First-principles data

Formula & Symmetry & Case & Theory & Result \\
\hline
Bi2Ge3Te6 & R-3m & electrons & HSE06 + SOC & maximum power factor per unit relaxation time (PF/τ) for Seebeck magnitudes ≥ 100 μV/K at 300 K 3.0 ×10¹⁰ W/(m K² s) \\
Rb2PbO3 & Cmc21 & holes & HSE06 + SOC & (S²σ/τ)_max at T = 300 K 20 ×10¹⁰ W/(m K² s); (S²σ/τ)_max at T = 600 K 21 ×10¹⁰ W/(m K² s); (S²σ/τ)_max at T = 900 K 21 ×10¹⁰ W/(m K² s) \\
Ba(OH)2 & P21/c & holes & HSE06 + SOC & (S²σ/τ)_max at T = 600 K 6.2 ×10¹⁰ W/(m K² s); (S²σ/τ)_max at T = 900 K 6.9 ×10¹⁰ W/(m K² s) \\
Sb2Se3 & P21/m & holes & HSE06 + SOC & (S²σ/τ)_max at T = 300 K 6.0 ×10¹⁰ W/(m K² s); (S²σ/τ)_max at T = 600 K 14 ×10¹⁰ W/(m K² s); (S²σ/τ)_max at T = 900 K 24 ×10¹⁰ W/(m K² s) \\